Calculated properties

Crystal	Symmetry	Case	Theory	Remark	Energy relative to the FM-initialized state [meV per Mn atom]
PbMn2F6	P-31m	ferromagnetic (11-20) sheets with alternating magnetization	PBEsol0	doubtful: it includes the strain energy of another functional's geometry	0.91